Computed values

Calculations on CdI2 on PbFI with r2SCAN+rVV10 with HSE06 band edges (remark: this method failed a lab check: barrier for holes) yield a VBM of PbFI relative to CdI2 of -0.300 eV.

Calculations on a germanium monosulfide/hafnium nitride bromide van der Waals heterostructure with r2SCAN+rVV10 with HSE06 band edges (remark: this method failed a lab check: barrier for holes) yield a VBM of HfNBr relative to GeS of -1.54 eV.

Calculations on a PtSSe/tungsten diselenide van der Waals heterostructure with r2SCAN+rVV10 with HSE06 band edges (remark: this method failed a lab check: barrier for holes) yield a VBM of WSe2 relative to PtSSe of 0.727 eV.

Calculations on a magnesium bromide/MgPSe3 van der Waals heterostructure with r2SCAN+rVV10 with HSE06 band edges (remark: this method failed a lab check: barrier for holes) yield a VBM of MgPSe3 relative to MgBr2 of 1.48 eV.